Within r2SCAN+rVV10, tin monoselenide [P63mc, hexagonal] is found to have a single-crystal elastic constant C33 of 28.45 GPa, a single-crystal elastic constant C44 of 12.29 GPa and a polycrystalline Poisson's ratio ν (Hill average) of 0.257. In the lab, SnSe (α, Pnma) shows a Poisson's ratio of 0.22.
Within DFT (r2SCAN), ordered Ge0.25Si0.75 [P-4m2, tetragonal] is found to have a single-crystal elastic constant C33 of 157.2 GPa, a single-crystal elastic constant C44 of 79.43 GPa, a polycrystalline Poisson's ratio ν (Hill average) of 0.207, an empirically predicted hardness HV of 10.02 GPa, a longitudinal sound speed in the polycrystalline material of 7.551 km/s and a polycrystalline transverse sound velocity of 4.591 km/s.
Within DFT-PBEsol, Pt5Cu [P4/mmm, tetragonal] is found to have a single-crystal elastic constant C33 of 316.5 GPa, a single-crystal elastic constant C44 of 80.06 GPa, a polycrystalline Poisson's ratio ν (Hill average) of 0.379, a longitudinal sound speed in the polycrystalline material of 4.248 km/s, a polycrystalline transverse sound velocity of 1.873 km/s and an elastic-constant Debye temperature TD of 258.5 K.
Mg2Ir3Ga [R-3m, rhombohedral] (at the lattice parameters of Mg2Co3Ga) was studied in DFT (r2SCAN), where its single-crystal elastic constant C33 equals 380.7 GPa, its single-crystal elastic constant C44 equals 66.84 GPa, its polycrystalline Poisson's ratio ν (Hill average) equals 0.413, its longitudinal sound speed in the polycrystalline material equals 5.484 km/s, its polycrystalline transverse sound velocity equals 2.108 km/s and its elastic-constant Debye temperature TD equals 295.8 K.
RaAs2O6 [P-31m, trigonal] was studied in DFT-PBEsol, where its single-crystal elastic constant C33 equals 159.2 GPa, its single-crystal elastic constant C44 equals 40.66 GPa, its polycrystalline Poisson's ratio ν (Hill average) equals 0.294, its longitudinal sound speed in the polycrystalline material equals 5.463 km/s, its polycrystalline transverse sound velocity equals 2.950 km/s and its elastic-constant Debye temperature TD equals 406.1 K.
Within hybrid DFT (HSE06), InGaAl5As7 [R3m, rhombohedral] (at the lattice parameters of InGaAl5P7) is found to have a single-crystal elastic constant C33 of 189.7 GPa, a single-crystal elastic constant C44 of 35.15 GPa, a polycrystalline Poisson's ratio ν (Hill average) of 0.336, a longitudinal sound speed in the polycrystalline material of 5.954 km/s, a polycrystalline transverse sound velocity of 2.956 km/s and an elastic-constant Debye temperature TD of 356.9 K.
Within PBEsol+D3(BJ), TeAsCl [P3m1] is found to have a single-crystal elastic constant C33 of 54.80 GPa, a single-crystal elastic constant C44 of 24.62 GPa and a polycrystalline Poisson's ratio ν (Hill average) of 0.251.
Within hybrid DFT (HSE06), Y2Pt3PdSn2 [P3m1] is found to have a single-crystal elastic constant C33 of 184.7 GPa, a single-crystal elastic constant C44 of 52.91 GPa, a polycrystalline Poisson's ratio ν (Hill average) of 0.313, a longitudinal sound speed in the polycrystalline material of 4.256 km/s, a polycrystalline transverse sound velocity of 2.222 km/s and an elastic-constant Debye temperature TD of 272.1 K.
Within DFT (r2SCAN), RbKZrCl6 [I-4, tetragonal] is found to have a single-crystal elastic constant C33 of 18.21 GPa, a single-crystal elastic constant C44 of 4.36 GPa, a polycrystalline Poisson's ratio ν (Hill average) of 0.325, a longitudinal sound speed in the polycrystalline material of 2.667 km/s, a polycrystalline transverse sound velocity of 1.360 km/s and an elastic-constant Debye temperature TD of 147.2 K.
Ga6C3N2 [R-3m, rhombohedral] was studied in DFT-PBEsol, where its single-crystal elastic constant C33 equals 297.4 GPa, its single-crystal elastic constant C44 equals 80.66 GPa, its polycrystalline Poisson's ratio ν (Hill average) equals 0.249, its longitudinal sound speed in the polycrystalline material equals 6.786 km/s, its polycrystalline transverse sound velocity equals 3.921 km/s and its elastic-constant Debye temperature TD equals 565.1 K.
Within DFT (r2SCAN), Zr6CAs [R-3, rhombohedral] is found to have a single-crystal elastic constant C33 of 190.8 GPa, a single-crystal elastic constant C44 of 36.07 GPa, a polycrystalline Poisson's ratio ν (Hill average) of 0.346, a longitudinal sound speed in the polycrystalline material of 4.942 km/s, a polycrystalline transverse sound velocity of 2.398 km/s and an elastic-constant Debye temperature TD of 294.4 K.
Within DFT-PBEsol, MgNiGa5 [P4/mmm, tetragonal] is found to have a single-crystal elastic constant C33 of 97.77 GPa, a single-crystal elastic constant C44 of 5.13 GPa and a polycrystalline Poisson's ratio ν (Hill average) of 0.416.
Within DFT (r2SCAN), TiRuNi2Ge2 [P4mm, tetragonal] is found to have a single-crystal elastic constant C33 of 239.9 GPa, a single-crystal elastic constant C44 of 6.29 GPa and a polycrystalline Poisson's ratio ν (Hill average) of 0.450.
Within DFT-PBEsol, Ce3ZnN [P4/mmm] is found to have a single-crystal elastic constant C33 of 81.39 GPa, a single-crystal elastic constant C44 of 46.55 GPa, a polycrystalline Poisson's ratio ν (Hill average) of 0.298, a longitudinal sound speed in the polycrystalline material of 3.861 km/s, a polycrystalline transverse sound velocity of 2.073 km/s and an elastic-constant Debye temperature TD of 252.7 K.
KCdN3O6 [R3] was studied in vdW-DF-cx, where its single-crystal elastic constant C33 equals 44.31 GPa, its single-crystal elastic constant C44 equals 20.85 GPa, its polycrystalline Poisson's ratio ν (Hill average) equals 0.322, its longitudinal sound speed in the polycrystalline material equals 4.080 km/s, its polycrystalline transverse sound velocity equals 2.092 km/s and its elastic-constant Debye temperature TD equals 291.7 K.
ScTiPbN [P-3m1, trigonal] (at the lattice parameters of ScTiSnN) was studied in DFT (r2SCAN), where its single-crystal elastic constant C33 equals 261.6 GPa, its single-crystal elastic constant C44 equals 73.48 GPa, its polycrystalline Poisson's ratio ν (Hill average) equals 0.260, its longitudinal sound speed in the polycrystalline material equals 5.527 km/s, its polycrystalline transverse sound velocity equals 3.149 km/s and its elastic-constant Debye temperature TD equals 416.5 K.
Hf3B2 [P4/mbm, tetragonal] (at the lattice parameters of Ta3B2) was studied in hybrid DFT (HSE06), where its single-crystal elastic constant C33 equals 402.8 GPa, its single-crystal elastic constant C44 equals 189.3 GPa, its polycrystalline Poisson's ratio ν (Hill average) equals 0.280, its longitudinal sound speed in the polycrystalline material equals 5.686 km/s, its polycrystalline transverse sound velocity equals 3.141 km/s and its elastic-constant Debye temperature TD equals 448.4 K.
Within HSEsol, ordered Mo0.5W0.5C [P-6m2, hexagonal] (at the lattice parameters of NbMoC2) is found to have a single-crystal elastic constant C33 of 918.5 GPa, a single-crystal elastic constant C44 of 286.1 GPa, a polycrystalline Poisson's ratio ν (Hill average) of 0.194, a longitudinal sound speed in the polycrystalline material of 7.643 km/s, a polycrystalline transverse sound velocity of 4.708 km/s and an elastic-constant Debye temperature TD of 705.0 K.
Within DFT-PBEsol, Pt6PbAl [P4/mmm, tetragonal] is found to have a single-crystal elastic constant C33 of 301.0 GPa, a single-crystal elastic constant C44 of 76.56 GPa, a polycrystalline Poisson's ratio ν (Hill average) of 0.357, a longitudinal sound speed in the polycrystalline material of 4.127 km/s, a polycrystalline transverse sound velocity of 1.946 km/s and an elastic-constant Debye temperature TD of 260.4 K.
Within hybrid DFT (HSE06), GaAsS4 [I-4, tetragonal] (at the lattice parameters of InAsS4) is found to have a single-crystal elastic constant C33 of 34.45 GPa, a single-crystal elastic constant C44 of 17.83 GPa, a polycrystalline Poisson's ratio ν (Hill average) of 0.150, a longitudinal sound speed in the polycrystalline material of 3.331 km/s, a polycrystalline transverse sound velocity of 2.138 km/s and an elastic-constant Debye temperature TD of 232.8 K.
W2PtCo2Si4 [P3m1, trigonal] was studied in DFT-PBEsol, where its single-crystal elastic constant C33 equals 304.8 GPa, its single-crystal elastic constant C44 equals 68.59 GPa, its polycrystalline Poisson's ratio ν (Hill average) equals 0.376, its longitudinal sound speed in the polycrystalline material equals 5.351 km/s, its polycrystalline transverse sound velocity equals 2.382 km/s and its elastic-constant Debye temperature TD equals 328.7 K.
Within DFT-PBEsol, MgZn2Bi2 [P-3m1, trigonal] is found to have a single-crystal elastic constant C33 of 70.94 GPa, a single-crystal elastic constant C44 of 3.81 GPa, a polycrystalline Poisson's ratio ν (Hill average) of 0.427, a longitudinal sound speed in the polycrystalline material of 2.649 km/s, a polycrystalline transverse sound velocity of 0.944 km/s and an elastic-constant Debye temperature TD of 109.3 K.
tungsten diarsenide [I4/mcm, tetragonal] was studied in DFT-PBEsol, where its single-crystal elastic constant C33 equals 256.2 GPa, its single-crystal elastic constant C44 equals 76.58 GPa, its polycrystalline Poisson's ratio ν (Hill average) equals 0.298, its longitudinal sound speed in the polycrystalline material equals 5.041 km/s, its polycrystalline transverse sound velocity equals 2.702 km/s and its elastic-constant Debye temperature TD equals 352.7 K.
Within DFT-PBEsol, BaYFe4P4 [P4/mmm, tetragonal] (pressurized to 3 GPa) is found to have a single-crystal elastic constant C33 of 163.4 GPa, a single-crystal elastic constant C44 of 91.75 GPa, a polycrystalline Poisson's ratio ν (Hill average) of 0.220, a longitudinal sound speed in the polycrystalline material of 6.393 km/s, a polycrystalline transverse sound velocity of 3.829 km/s and an elastic-constant Debye temperature TD of 511.7 K.
Within DFT-PBEsol, AgCu2AsSe4 [P-42m] is found to have a single-crystal elastic constant C33 of 52.01 GPa, a single-crystal elastic constant C44 of 18.63 GPa, a polycrystalline Poisson's ratio ν (Hill average) of 0.344, a longitudinal sound speed in the polycrystalline material of 3.145 km/s and an elastic-constant Debye temperature TD of 189.2 K.
AlB4N3As2 [R3m, rhombohedral] was studied in GFN1-xTB (tight binding), where its single-crystal elastic constant C33 equals 455.0 GPa, its single-crystal elastic constant C44 equals 66.93 GPa, its polycrystalline Poisson's ratio ν (Hill average) equals 0.330, its longitudinal sound speed in the polycrystalline material equals 8.045 km/s, its polycrystalline transverse sound velocity equals 4.053 km/s and its elastic-constant Debye temperature TD equals 627.0 K.
Ir5Pd [P4/mmm, tetragonal] (at the lattice parameters of Pt5Pd) was studied in DFT (r2SCAN), where its single-crystal elastic constant C33 equals 367.5 GPa, its single-crystal elastic constant C44 equals 147.7 GPa, its polycrystalline Poisson's ratio ν (Hill average) equals 0.247, its longitudinal sound speed in the polycrystalline material equals 4.671 km/s, its polycrystalline transverse sound velocity equals 2.708 km/s and its elastic-constant Debye temperature TD equals 361.2 K.
Ba2CaS3 [P-3m1, trigonal] (at the lattice parameters of Ba2SrS3) was studied in DFT (r2SCAN), where its single-crystal elastic constant C33 equals 71.89 GPa, its single-crystal elastic constant C44 equals 29.78 GPa, its polycrystalline Poisson's ratio ν (Hill average) equals 0.229, its longitudinal sound speed in the polycrystalline material equals 4.466 km/s, its polycrystalline transverse sound velocity equals 2.648 km/s and its elastic-constant Debye temperature TD equals 277.3 K.
HfTa2N [P4/nmm] was studied in hybrid DFT (HSE06), where its single-crystal elastic constant C33 equals 389.4 GPa, its single-crystal elastic constant C44 equals 103.0 GPa, its polycrystalline Poisson's ratio ν (Hill average) equals 0.322, its longitudinal sound speed in the polycrystalline material equals 4.811 km/s, its polycrystalline transverse sound velocity equals 2.467 km/s and its elastic-constant Debye temperature TD equals 332.5 K.
Ru4Ni5 [I4/mmm, tetragonal] was studied in DFT (r2SCAN), where its single-crystal elastic constant C33 equals 410.6 GPa, its single-crystal elastic constant C44 equals 157.4 GPa, its polycrystalline Poisson's ratio ν (Hill average) equals 0.300, its longitudinal sound speed in the polycrystalline material equals 6.301 km/s, its polycrystalline transverse sound velocity equals 3.366 km/s and its elastic-constant Debye temperature TD equals 490.0 K.
Ta6WPd [I4/mmm, tetragonal] was studied in hybrid DFT (HSE06), where its single-crystal elastic constant C33 equals 260.7 GPa, its single-crystal elastic constant C44 equals 112.0 GPa, its polycrystalline Poisson's ratio ν (Hill average) equals 0.328, its longitudinal sound speed in the polycrystalline material equals 4.525 km/s, its polycrystalline transverse sound velocity equals 2.291 km/s and its elastic-constant Debye temperature TD equals 295.4 K.
W6Cu7 [R-3m, rhombohedral] was studied in DFT-PBEsol, where its single-crystal elastic constant C33 equals 464.8 GPa, its single-crystal elastic constant C44 equals 97.37 GPa, its polycrystalline Poisson's ratio ν (Hill average) equals 0.351, its longitudinal sound speed in the polycrystalline material equals 4.996 km/s, its polycrystalline transverse sound velocity equals 2.391 km/s and its elastic-constant Debye temperature TD equals 339.8 K.